DFT (r2SCAN) gives the V_{Ni} (q = 0) defect in Co₇Ni₂ (space group #162) (periodic cell with 27 atoms) a mean outward shift of the defect site's first shell of neighbours of -0.012 Å and a largest shift of a host atom of 0.020 Å.
DFT (r2SCAN) predicts that the Al_{Ru} (q = 0) defect in RuCoCu₂Al₆ (space group #156) (periodic cell with 40 atoms) has a mean outward shift of the defect site's first shell of neighbours of 0.060 Å and a largest shift of a host atom of 0.147 Å.
DFT-PBEsol gives the Sb_{Ni} (q = 0) defect in YbNiSb (space group #216) (periodic cell with 24 atoms) a mean outward shift of the defect site's first shell of neighbours of 0.227 Å and a largest shift of a host atom of 0.291 Å.
DFT (r2SCAN) gives the Pt_{Mo} (q = 0) defect in MoPt₂Ag (space group #123) (periodic cell with 32 atoms) a mean outward shift of the defect site's first shell of neighbours of 0.015 Å and a largest shift of a host atom of 0.020 Å.
DFT (r2SCAN) gives a neutral N vacancy (next to 2 Hf, 2 Nb and 2 Zr) in Hf2ZrNbN4 (space group P4/mmm) (32-atom cell) a mean outward shift of the defect site's first shell of neighbours of -0.046 Å and a largest shift of a host atom of 0.102 Å.
DFT (r2SCAN) predicts that the Nb_{Sn} (q = 0) defect in TaNbSn₄ (space group #140) (periodic cell with 24 atoms) has a mean outward shift of the defect site's first shell of neighbours of -0.061 Å and a largest shift of a host atom of 0.432 Å.
DFT (r2SCAN) gives the V_{Pd} (q = 0) defect (site 2 of 4) in FePd₉Ag₂ (space group #123) (periodic cell with 24 atoms) a mean outward shift of the defect site's first shell of neighbours of -0.031 Å and a largest shift of a host atom of 0.092 Å.
DFT (r2SCAN) predicts that the V_{Cu} (q = 0) defect in PtCu₂Al (space group #123) (periodic cell with 32 atoms) has a mean outward shift of the defect site's first shell of neighbours of -0.028 Å and a largest shift of a host atom of 0.087 Å.
DFT (r2SCAN) gives a neutral Bi-on-Fe antisite in FeBiO4 (space group I41md) (36-atom cell) (remark: doubtful: the cells may be in different spin or electronic states, so their differences needn't come from the stated change) a mean outward shift of the defect site's first shell of neighbours of 0.196 Å and a largest shift of a host atom of 0.256 Å.
DFT (r2SCAN) predicts that a neutral Sn-on-Te antisite (next to 6 Sn) in Sn4Ge2S3Te3 (space group Pm) (24-atom cell) has a mean outward shift of the defect site's first shell of neighbours of -0.111 Å and a largest shift of a host atom of 0.313 Å.
DFT (r2SCAN) gives the V_{O} (q = 0) defect in YCu₃O₄ (space group #223) (periodic cell with 32 atoms) a mean outward shift of the defect site's first shell of neighbours of -0.090 Å and a largest shift of a host atom of 0.123 Å.
DFT (r2SCAN) gives a neutral In vacancy (next to 4 As) in In3Al3N2As4 (space group P3m1) (36-atom cell) a mean outward shift of the defect site's first shell of neighbours of -0.463 Å and a largest shift of a host atom of 0.529 Å.